Simulation summary

| compound | symmetry | system | method | remark | result |
|---|---|---|---|---|---|
| tetragonal AuSr2Sb | P4/mmm, no. 123 | - | GGA-PBEsol | - | in-plane ρ0 × λ (⊥ c) 60.21 10⁻¹⁶ Ω m²; ρ0λ along c 13.05 10⁻¹⁶ Ω m²; VRH Poisson's ratio 0.273; aggregate compressional wave velocity VP 3.218 km/s; transverse sound velocity vt of the polycrystalline aggregate 1.800 km/s; Debye temperature ΘD from the average sound velocity 193.6 K |
| orthorhombic PdFeMn2 | Pmm2, no. 25 | at 4 GPa | HSE | doubtful: the cells may be in different spin or electronic states, so their differences needn't come from the stated change; without LO-TO splitting | top zone-centre optical mode 278 cm^-1 |